According to RPBE//r²SCAN+rVV10, the reaction O-H* + SiCl4 + MeNH2 → O-SiCl3* + MeNH2·HCl (first ligand exchange) on (101)-oriented alpha-cristobalite SiO₂ with a silanol number of 4.9 OH/nm2 (all single silanols) (1.63 nm² cell) (remark: r2SCAN+rVV10 missed its lab check on barriers) has a reaction barrier with respect to the adsorbed initial state of 0.62 eV, an ETS relative to the separated reactants of 0.48 eV, a reverse energy barrier from the product state before desorption of 1.49 eV and an overall barrier Eb (biggest climb from any state to a downstream state, up to and including desorption) of 0.62 eV.